Au2In (space group I4/mmm), Ni substituting for Au, 1 in 18 / DFT-r2SCAN / density of states within about 0.4 eV of the Fermi level 0.335 states/eV per atom
Bi2Se3 (bismuth selenide) (space group No. 167), neutral Bi-on-Se antisite defect (BiSe), simulation box of 30 atoms / DFT-HSE06 (remark: doubtful: a missing or small moment may come from starting with too little spin, or none) / calculated widest gap near the Fermi level 0.775 eV / calculated gap between filled and empty levels 0.000 eV / net spin moment of the cell 0.000 μB / largest spin moment on one atom 0.000 μB; vs measured: undoped Bi2Se3 (phase not stated): band gap = 0.3 eV (direct)
Pb3Hf2SnO9 (space group No. 156), neutral vacant Hf site (VHf) (site 1 of 2), simulation box of 30 atoms / PBEsol0 / calculated widest gap near the Fermi level 1.389 eV / calculated gap between filled and empty levels 0.855 eV / net spin moment of the cell 4 μB / largest spin moment on one atom 0.897 μB
InAl2P2Sb(11-20) slab (space group No. 156), 4.1 Å thick / HSE12 / calculated smallest direct gap 2.733 eV
Al4Hf2ZrC6 (space group No. 166), neutral vacant Zr site (VZr), simulation box of 52 atoms / SG4 / density of states within about 0.4 eV of the Fermi level 0.270 states/eV per atom
NbPdGe (space group No. 189), neutral Nb-on-Pd antisite defect (NbPd), 27-atom supercell, referenced to the pure elements / DFT-PBEsol / formation energy 0.07 eV
Ta2RuFe3 (space group P63/mmc), (10-10) surface, 4.1 Å film / PBEsol+DMFT / largest lasting moment of a d shell in the paramagnet 2.131 μB / largest instantaneous moment of a d shell 2.534 μB
CuBiO3, (100) surface slab, ≈10-Å-thick layer with the outermost Bi substituted by P, indices in the ordered crystal's lattice basis / DFT-PBEsol / mean distance to the nearest neighbour 1.856 Å / height between the outermost atoms 8.339 Å / distance from a replaced site to the nearest atom of the rest of the film 1.655 Å
Mg4Y5Ag (space group P4/mmm) / HISS / density of states within about 0.4 eV of the Fermi level 0.715 states/eV per atom
marcasite-type ruthenium dinitride, Ru-site Mo (MoRu), sublattice concentration 1/8 / HSEsol / density of states within about 0.4 eV of the Fermi level 0.206 states/eV per atom
ZnTe (zinc telluride) (space group No. 181), Te-site Br (BrTe), sublattice concentration 1/12 / DFT-r2SCAN / lattice constant a 4.274 Å / lattice constant c 9.883 Å / mean distance from the doped site to its 4 nearest neighbours 2.874 Å / change in volume per atom 0.474 %
ZrNbGa (space group I4/mmm), (100) surface, 3.8 Å film / HSE12s (remark: doubtful: it includes the strain energy of another functional's geometry) / surface energy 2.21 J/m²
Fe25Ir2 (space group No. 139), intermediate defect pair / PET-OMat-S (machine-learned potential) / interaction energy of the pair (negative for attraction) -0.054 eV
Ag3PSe4 (space group Pmn21), Cr substituting for Ag (site 2 of 2), 1 in 12 / r2SCAN+rVV10 / calculated gap between filled and empty levels 0.162 eV
TiNbMoZn(110) slab (space group No. 99), 4.6 Å thick / BEEF-vdW / density of states within about 0.2 eV of the Fermi level 1.105 states/eV per atom
monoclinic Cu2SiS3(010) slab, 11.0 Å thick / DFT-PBEsol / ionization energy 5.29 eV